Calculated properties

Within ωB97M-V//r²SCAN+rVV10, EtSH adsorbed on a free monolayer of MoSe2 (intact molecule, surface coverage 0.66 nm^-2) (remark: not checked against measurements) is found to have an adsorption energy (negative if bound) of -0.39 eV. Within PBEsol (partly with r²SCAN force constants) + T-matrix and Boltzmann transport, lanthanum substituting for indium in InN (neutral, defect concentration 1 × 10²⁰ cm⁻³) (remark: the same calculation in r2SCAN missed its lab check; the host's gap nearly or wholly closes in this functional) is found to have a mean phonon-defect scattering rate (0.5 THz) of 0.057 ns⁻¹, a mean phonon-defect scattering rate (1 THz) of 1.0 ns⁻¹, a mean phonon-defect scattering rate (1.5 THz) of 8.2 ns⁻¹, a mean phonon-defect scattering rate (2 THz) of 68 ns⁻¹, a mean phonon-defect scattering rate (3 THz) of 30 ns⁻¹ and a mean phonon-defect scattering rate (4 THz) of 12 ns⁻¹. Potassium diffusion by exchange with a vacancy in RuTi in Pm-3m, no. 221 (Ti sublattice, paired with V_Ti, rich limits at the elemental references or the onset of spontaneous vacancy formation, other compounds not considered) was studied in optB86b-vdW on r²SCAN geometries (remark: the same calculation in r2SCAN missed its lab check; may not be converged with the cell's size; an upper bound; diffusion in real samples may be far faster), where its activation energy of diffusion with equilibrium vacancies (Ru-rich) equals 4.53 eV and its activation energy of diffusion with equilibrium vacancies (Ti-rich) equals 6.06 eV. HBr-covered GaAs(110) (6.7 HBr/nm², initially bare) (cell area 1.35 nm²) was studied in r²SCAN+rVV10 (remark: a rebuilt layer, which a real surface needn't reach; from a provisional projection), where its mean ICOHP of the intact back bonds to As before the modification (lifted surface Ga bonded to 1 Br of the added atoms) equals -5.55 eV and its mean ICOHP of the intact back bonds to As after the modification (lifted surface Ga bonded to 1 Br of the added atoms) equals -4.79 eV.